Calculated properties

GGA-PBEsol predicts that a neutral O vacancy defect (site 3 of 4) in Mg4GeSiO8 (P3m1, #156) (calculated in a cell of 28 atoms) has a largest shift of a host atom of 0.216 Å. DFT-LDA predicts that a neutral H interstitial defect in willemite-II silicon nitride (calculated in a cell of 28 atoms) has a largest shift of a host atom of 0.091 Å. r2SCAN meta-GGA predicts that a neutral native Ge interstitial in GeSi3 (Pmma, #51) (calculated in a cell of 32 atoms) (remark: doubtful: a label or description may not fit the structure that was computed) has a largest shift of a host atom of 2.485 Å. GGA-PBEsol gives a neutral H interstitial defect in diiron boride (I4/mcm, #140) (calculated in a cell of 24 atoms) a largest shift of a host atom of 0.082 Å. PBE+D3(BJ) gives a neutral native Te interstitial in rhombohedral antimony telluride (+3% biaxial strain in the (0001) plane, 35-atom supercell) a largest shift of a host atom of 1.293 Å. r²SCAN+D3(BJ) gives a neutral He interstitial defect in MoWNb2Se8 (Pmm2, #25) (calculated in a cell of 24 atoms) a largest shift of a host atom of 0.132 Å. GGA-PBE gives a neutral O vacancy defect (site 4 of 4) in NbTaY2O8 (C2, #5) (calculated in a cell of 24 atoms) a largest shift of a host atom of 0.243 Å. GGA-PBEsol gives a neutral native O interstitial in cuprous oxide (Pn-3m, #224) (calculated in a cell of 24 atoms) a largest shift of a host atom of 0.401 Å. GGA-PBEsol predicts that a neutral native N interstitial in In2ScYN4 (Pmmm, #47) (calculated in a cell of 32 atoms) has a largest shift of a host atom of 0.637 Å. r2SCAN meta-GGA gives a neutral Cu interstitial in CdZn2S2Se (I-4m2) (30-atom cell) a largest shift of a host atom of 0.093 Å. GGA-PBEsol gives a neutral native O interstitial in Ru2SrBaO6 (Amm2, #38) (calculated in a cell of 30 atoms) a largest shift of a host atom of 0.749 Å. GGA-PBEsol gives a neutral native P interstitial in Cd2AsP3 (C2, #5) (calculated in a cell of 24 atoms) a largest shift of a host atom of 1.757 Å. GGA-PBE gives a neutral native Sn interstitial in vacancy-ordered double perovskite cesium hexachlorostannate (calculated in a cell of 36 atoms) a largest shift of a host atom of 0.189 Å. GGA-PBEsol gives a neutral Cu interstitial defect in AlScN2 (P3m1, #156) (calculated in a cell of 36 atoms) a largest shift of a host atom of 0.212 Å. GGA-PBEsol gives a neutral Se interstitial in rock-salt CaSe (Fm-3m) (32-atom cell) a largest shift of a host atom of 0.691 Å. r2SCAN meta-GGA gives a neutral native Lu interstitial in fluorite-type lutetium dihydride (calculated in a cell of 24 atoms) a largest shift of a host atom of 0.231 Å.